First-principles data

one Br atom on free-standing graphene with a divacancy whose 4 rim atoms are replaced by N / RPBE-D3(0) on r2SCAN+rVV10 geometries (remark: r2SCAN+rVV10 missed the one such barrier measured; partly strain, at r2SCAN+rVV10's lattice constant) / energy of the penetration transition state with respect to the isolated atom: 2.91 eV / saddle-point energy for passage through the sheet, referenced to ½ Br2: 4.02 eV / ETS for crossing the sheet vs an adatom on the pristine sheet: 3.71 eV
single Br atom on a pristine freestanding 1H-MoS2 monolayer / r2SCAN+rVV10 (remark: r2SCAN+rVV10 missed the one such barrier measured; bonds of the sheet break open; new bonds form within the sheet; the top may be in a higher spin state) / energy of the penetration transition state with respect to the isolated atom: 8.09 eV / saddle-point energy for passage through the sheet, referenced to ½ Br2: 9.25 eV
single H atom on a pristine freestanding 1H-MoS2 monolayer / HSE06-D3(BJ) on r2SCAN+rVV10 geometries (remark: r2SCAN+rVV10 missed the one such barrier measured; partly strain, at r2SCAN+rVV10's lattice constant) / energy of the penetration transition state with respect to the isolated atom: 0.19 eV / saddle-point energy for passage through the sheet, referenced to ½ H2: 2.45 eV
single Sc atom on free-standing ML 1T-HfSe2 with a top-bottom Se vacancy pair at the shortest possible separation / HSE06+rVV10 on r2SCAN+rVV10 geometries (remark: the same calculation in r2SCAN+rVV10 missed its lab check; may not be converged; the empty opening is metastable) / transition-state energy relative to the isolated atom, for passage through the sheet: -2.53 eV / relative energy of the pass-through transition state (zero: adatom on pristine sheet): 1.03 eV